First-principles data

Crystal, Space group, Theory, Result
Sr6CdHf(BO3)6, R-3, r2SCAN meta-GGA, "rms displacement at 298 K (B, c) 0.081 Å; rms displacement at 298 K (B, perpendicular to c) 0.082 Å; rms displacement at 298 K (O, c) 0.093 Å; rms displacement at 298 K (O, perpendicular to c) 0.100 Å"
AgSiBO4, I-4, r2SCAN meta-GGA, "rms displacement at 298 K (Ag, c) 0.111 Å; rms displacement at 298 K (Ag, perpendicular to c) 0.091 Å; rms displacement at 298 K (Si, c) 0.064 Å; rms displacement at 298 K (Si, perpendicular to c) 0.061 Å; rms displacement at 298 K (B, c) 0.073 Å; rms displacement at 298 K (B, perpendicular to c) 0.071 Å"
BaCaAs2, P-6m2, r2SCAN+rVV10, "rms displacement at 298 K (Ba, c) 0.097 Å; rms displacement at 298 K (Ba, perpendicular to c) 0.101 Å; rms displacement at 298 K (Ca, c) 0.102 Å; rms displacement at 298 K (Ca, perpendicular to c) 0.098 Å; rms displacement at 298 K (As, c) 0.096 Å; rms displacement at 298 K (As, perpendicular to c) 0.105 Å"
KCaVO4, Cmcm, r2SCAN meta-GGA, "rms displacement at 298 K (V, a) 0.077 Å; rms displacement at 298 K (V, b) 0.070 Å; rms displacement at 298 K (V, c) 0.082 Å; rms displacement at 298 K (O, a) 0.120 Å; rms displacement at 298 K (O, b) 0.103 Å; rms displacement at 298 K (O, c) 0.113 Å"
Sc3As2S, "Immm, orthorhombic", r2SCAN meta-GGA, "rms displacement at 298 K (S, a) 0.076 Å; rms displacement at 298 K (S, b) 0.076 Å; rms displacement at 298 K (S, c) 0.075 Å"
Zr3Pd4Bi2Sb2, "I-42m, tetragonal", r2SCAN meta-GGA, "rms displacement at 298 K (Zr, c) 0.073 Å; rms displacement at 298 K (Zr, perpendicular to c) 0.074 Å; rms displacement at 298 K (Pd, c) 0.082 Å; rms displacement at 298 K (Pd, perpendicular to c) 0.081 Å; rms displacement at 298 K (Bi, c) 0.086 Å; rms displacement at 298 K (Bi, perpendicular to c) 0.074 Å"
KGeON, "Pca21, orthorhombic", r2SCAN meta-GGA, "rms displacement at 298 K (K, a) 0.134 Å; rms displacement at 298 K (K, b) 0.108 Å; rms displacement at 298 K (K, c) 0.101 Å; rms displacement at 298 K (Ge, a) 0.065 Å; rms displacement at 298 K (Ge, b) 0.072 Å; rms displacement at 298 K (Ge, c) 0.060 Å"
Y(CN2)F, "Cmcm, orthorhombic", r2SCAN meta-GGA, "rms displacement at 298 K (Y, a) 0.061 Å; rms displacement at 298 K (Y, b) 0.083 Å; rms displacement at 298 K (Y, c) 0.073 Å; rms displacement at 298 K (C, a) 0.082 Å; rms displacement at 298 K (C, b) 0.072 Å; rms displacement at 298 K (C, c) 0.076 Å"